Within PBEsol on HSE06 geometries, the complex formed by interstitial O and an Al-on-Zn substitution in monoclinic InGaZnO4 (P2/m) (Ga and Zn ordered in rows, charge 0, spin 1/2, about C1 symmetry, nucleus: In with 6 O at 2.16 to 2.23 Å, 3.44 Å from the atom with the most spin) (remark: this charge is never the stable one; the isotropic part lacks core polarization) is found to have an isotropic ¹¹⁵In hyperfine coupling a of 2.29 MHz and an axial ¹¹⁵In hyperfine coupling b (A∥ = a + 2b) of 0.32 MHz.
Within PBEsol on HSE06 geometries, the complex formed by a F interstitial and a Ge-on-In substitution in cubic In2O3 (charge +1, spin 1/2, on the In site with 6 O at a mean 2.18 Å, about C1 symmetry, nucleus: In with 6 O at 2.12 to 2.28 Å, 3.55 Å from the atom with the most spin) (remark: a lower, rearranged state exists; the isotropic part lacks core polarization) is found to have an isotropic ¹¹⁵In hyperfine coupling a of -18.7 MHz and an axial ¹¹⁵In hyperfine coupling b (A∥ = a + 2b) of -0.72 MHz.